cubic KGeI₃ by DFT (PBEsol) => enthalpy of formation -0.92 eV atom⁻¹
TiHfFe4 (space group F-43m) by DFT (PBEsol) (remark: doubtful) => enthalpy of formation -0.35 eV atom⁻¹
Ni₃Ag₂CuSn₂ (space group Pmm2) by MACE-MPA-0 (machine-learned potential) (remark: doubtful: it relaxed to a cell whose proportions differ from the given one's by over 8%) => G_VRH 26.11 GPa, polycrystalline Young's modulus (Hill) 72.28 GPa, Poisson's ratio νH in the Hill approximation 0.384, polycrystalline P-wave velocity 3.830 km/s, transverse elastic wave velocity in the polycrystal 1.661 km/s, Debye temperature ΘD from the average sound velocity 225.5 K
MoSSe, 2D form by DFT (PBE) (remark: without LO-TO splitting) => highest-frequency Γ mode without LO–TO splitting 426 cm⁻¹
ordered TiPdGe₀.₅Si₀.₅ (space group Pmn2₁) by SevenNet-0 (machine-learned potential) => frequency of the lowest Γ-point optical mode (negative values denote imaginary frequencies) 69.94 cm⁻¹
Mg2TiSiO6 (space group R3) by DFT (PBEsol) => average electron effective mass 1.98 m_0
L12 PtNi₃, pressure: 2 GPa by DFT (PBE) => a-axis length 3.643 Å, mass density 12.75 g/cm³, mean nearest-neighbour (NN) spacing 2.576 Å, minimum first-shell coordination distance d_min of Pt 2.576 Å, longest Pt bond length in the first coordination shell 2.576 Å, ΔV/V0 -0.945 %; vs observed: PtNi3 (cP4, Pm-3m) at ambient pressure: a = 3.67 Å
ordered In₀.₅Ga₀.₅Se₀.₅Te₀.₅ (space group P4/mbm) by PW91 => density of states within about 0.4 eV of the Fermi energy 0.062 states/eV per atom
Y₂Mg₃Ag₅ (space group Amm2), in the unit cell of Y₂Mg₃Cd₅ by optB88-vdW => density of states within about 0.2 eV of the Fermi energy 0.754 states/eV per atom
Al3FeCo2Ni2 (space group I4mm), +1.6% uniaxial strain along [100] by MACE-MPA-0 (machine-learned potential) => ΔE vs. the undeformed cell 1.937 meV/atom, uniaxial stress (tension positive) 3.320 GPa
ordered SrHf₀.₅Ti₀.₅O₃ (space group Pmm2), applied [010]–[100] shear of +1.5% by SCAN => average electron effective mass 1.56 m_0
Ga2Al2Sb3As (space group Fmm2) by PET-OMat-S (machine-learned potential) => B0 50 GPa
4H diamond (C) (space group P6₃/mmc), under uniaxial strain of +1.6% in the [0001] direction by DFT (PBEsol) => low-frequency dielectric constant 5.9; vs observed: unstrained C (phase not stated): static permittivity 5.7
La₃FeAl₂O₉ (space group P4/mmm), pressure: 8 GPa by PET-OMat-S (machine-learned potential) => mean atomic volume 10.8 Å^3/atom
Fe5Co6Pt2Ni (space group P4mm) by DFT (PBEsol) => enthalpy of formation -0.04 eV atom⁻¹
NaLaSi₄ (space group Pmmm) by DFT (PBE) => density of states within about 0.2 eV of the Fermi energy 0.505 states/eV per atom
Li₃NbO₄ (space group Pnma), in the unit cell of Li₃VO₄ by DFT (PBEsol) (remark: doubtful) => hole effective mass (harmonic mean over directions) 3.982 m_0
ordered VTa₀.₅Nb₀.₅O₄ (space group C2/m) by DFT (PBEsol) => density of states within about 0.4 eV of the Fermi energy 0.527 states/eV per atom, spin polarisation of the electronic states near the Fermi level 77.94 %, largest local magnetic moment (spin contribution) 1.462 μ_B
xanthoconite Ag₃AsS₃ by DFT-LDA => hole effective mass (harmonic mean over directions) 0.933 m_0
Mg₂CdZn₃Se₆ (space group P3m1), +1% biaxial strain in (112̄0), no Poisson relaxation by DFT (PBEsol) => calculated minimum direct energy gap 0.974 eV
ordered Ta₀.₅Nb₀.₅P (space group Imm2), (001) biaxial strain, ε = +1% by r2SCAN meta-GGA => a-axis length 3.360 Å, b lattice parameter 3.364 Å, lattice constant c 34.04 Å, mass density 8.697 g/cm³, mean nearest-neighbour (NN) spacing 2.538 Å, minimum first-shell coordination distance d_min of Nb 2.541 Å
SnCdSe₂ (space group R3m) by DFT (PBEsol) => mass density 5.018 g/cm³, mean nearest-neighbour (NN) spacing 2.693 Å, a-axis length 4.263 Å, lattice constant c 24.54 Å, average nearest-neighbor distance at the 4-coordinate Sn site 2.918 Å
Al₅GaAs₄Sb₂ (space group P1), (100) biaxial strain, ε = +2% by WC => calculated minimum direct energy gap 0.625 eV
chalcopyrite CuAlSe₂, +3% biaxial strain in (001), no Poisson relaxation by DFT (PBEsol) => calculated energy band gap 0.66 eV; vs observed: unstrained CuAlSe2 (I-42d): band gap 2.72 eV (298 K, direct)
ordered Si₀.₅Ge₀.₅ (space group Cm), (001) biaxial strain, ε = +0.8% by CHGNet 0.3.0 (machine-learned potential) => ΔE vs. the undeformed cell 0.469 meV/atom, average of the two in-plane principal stresses (tension taken as positive) 0.420 GPa
HfMo₂SnO₈ (space group P4̄m2) by DFT (PBE) => enthalpy of formation -2.06 eV atom⁻¹
LuPO₄ (space group P6₄22) by MACE-MPA-0 (machine-learned potential) => ΔE (vs. P6222 phase) 0.00 meV/atom
CuCdGaO₃ (space group P3m1), pressure: 8 GPa by AM05+U => density of states within about 0.2 eV of the Fermi energy 0.315 states/eV per atom
HfZrCN (space group P4/mmm) by MS2 => mean atomic volume 12.1 Å^3/atom
NaBiS2 (space group R-3m) by DFT (PBEsol) (remark: without LO-TO splitting) => highest-frequency Γ mode without LO–TO splitting 253 cm⁻¹
Li2CoCl4 (space group Cmmm), +1.5% uniaxial strain along [010] by DFT (PBEsol) => longest Co bond length in the first coordination shell 2.424 Å, mean strain normal to the load axis -1.504 %
AgInAsCl (space group P3m1), (0001) biaxial strain, ε = -1% by r2SCAN+rVV10 => mean atomic volume 27.3 Å^3/atom